Computed values

## TaNi₂Te₃ (space group P2₁/m)
PBEsol results
mean atomic volume: 22.2 Å³ per atom

## MoB (space group I41/amd), (001) surface
r2SCAN results
work function: 4.59 eV

## Li₅GaAs₂S (space group I4̄m2)
HSE06 results
calculated E_gap: 1.78 eV

## boron oxide (space group P6₃/mcm)
r2SCAN results
density ρ: 1.98 g/cc
cohesive energy per atom: 6.67 eV atom⁻¹
measured: B2O3 (amorphous): density = 1.84 g/cm³ (glass, relative density); B2O3 (phase not stated): cohesive energy = 6.5206 eV per atom (298 K, standard enthalpy of atomisation)

## Ca₇NiGa₁₆Se₁₆S₁₆ (space group P2)
r2SCANh results
E_form: -1.16 eV atom⁻¹

## tantalum hemicarbide(0001) (space group R3̄m)
r2SCAN results
work function: 5.03 eV

## Rb₂CdZnH₂Te₂ (space group Pna2₁), neutral Zn monovacancy, μ_Zn at the Zn-rich limit
r2SCAN+rVV10 results
defect formation enthalpy ΔH_f: 1.53 eV

## AcNbO₄ (space group P2₁/c)
r2SCAN+rVV10 results
mean atomic volume: 15.6 Å³ per atom

## Ba6La3Cu6Ta3O25 (space group Pmm2), neutral O vacancy, O-rich
r2SCAN results
defect formation enthalpy ΔH_f: 1.33 eV

## Sb₂(SeO₆)(SO₄)₂ (space group R3̄)
r2SCAN+rVV10 results
mean atomic volume: 11.5 Å³ per atom

## HfCoH2 (space group Pnma)
r2SCAN results
density ρ: 10.80 g/cc
cohesive energy per atom: 4.31 eV atom⁻¹
N(E_F): 0.128 per eV per atom

## thallium(I) selenide(0001) (space group P6₃/mmc)
r2SCAN+rVV10 results
surface energy: 0.15 J/m^2